Simulation summary

r²SCAN+D3(BJ)-ATM predicts that tetragonal LaSb2O4I (space group P4/mmm) has a volume of 18.2 Å³ per atom.